First-principles data

Calculations on the (001) surface of MoSi2 (Pnma) (8.4 Å film) with hybrid DFT (HSE06) yield a density of states within about 0.2 eV of the Fermi level of 0.174 states/eV per atom.
With GAM, we obtain for the (0001) surface of TaPd3 (P63/mmc) (11.5 Å film) a density of states within about 0.2 eV of the Fermi level of 0.587 states/eV per atom.
With HISS, we obtain for a (001)-oriented surface of monoclinic MnV10 (C2/m) (14.6 Å film) a density of states within about 0.2 eV of the Fermi level of 0.766 states/eV per atom.
With DFT (r2SCAN), we obtain for tetragonal Mn2WTa3 (P4/mmm) a density of states within about 0.2 eV of the Fermi level of 0.545 states/eV per atom.
With HSEsol, we obtain for trigonal InAg4Au (P3m1) a density of states within about 0.2 eV of the Fermi level of 0.253 states/eV per atom.
Calculations on a (010)-oriented surface of orthorhombic CrV11 (Cmmm) (12.5 Å film) with DFT (LDA) yield a density of states within about 0.2 eV of the Fermi level of 1.613 states/eV per atom.
Calculations on the (110) surface of NiCuTe (F-43m) (6.1 Å film) with DFT (r2SCAN) yield a density of states within about 0.2 eV of the Fermi level of 0.721 states/eV per atom.
Calculations on a (11-20)-oriented surface of rhombohedral Zr4C3P (R-3m) (8.4 Å film) with DFT (r2SCAN) yield a density of states within about 0.2 eV of the Fermi level of 0.283 states/eV per atom.
With DFT (PBEsol), we obtain for a (100)-oriented surface of monoclinic MoWNb (C2/m) (7.8 Å film) a density of states within about 0.2 eV of the Fermi level of 0.932 states/eV per atom.
With v2-sregTM, we obtain for tetragonal Ru5ZrSc4 (P4/mmm) a density of states within about 0.2 eV of the Fermi level of 0.701 states/eV per atom.
With N12, we obtain for a (100)-oriented surface of monoclinic ZnPtSr2 (P2_1/m) (11.5 Å film) (remark: doubtful) a density of states within about 0.2 eV of the Fermi level of 0.476 states/eV per atom.
With optB88-vdW, we obtain for a 2D sheet of tetragonal Ni5AsTe2 (I4/mmm) (2 layers) a density of states within about 0.2 eV of the Fermi level of 0.753 states/eV per atom.
With DFT (PBEsol), we obtain for a (100)-oriented surface of tetragonal Fe4YbGe2 (P4_2/mnm) (7.1 Å film) (remark: doubtful: the average over energy may be far from the value at the Fermi level itself, and can even change the other way) a density of states within about 0.2 eV of the Fermi level of 1.553 states/eV per atom.
With hybrid DFT (HSE06), we obtain for a (010)-oriented surface of monoclinic NiVGe (P2_1/m) (6.1 Å film) a density of states within about 0.2 eV of the Fermi level of 0.484 states/eV per atom.
Calculations on a (010)-oriented surface of monoclinic Al3Ga2Ag (C2/m) (4.3 Å film) with DFT (LDA) (remark: doubtful) yield a density of states within about 0.2 eV of the Fermi level of 0.446 states/eV per atom.
With r2SCAN+SOC, we obtain for a (001)-oriented surface of rock salt ThC (10.6 Å film) a density of states within about 0.2 eV of the Fermi level of 0.248 states/eV per atom.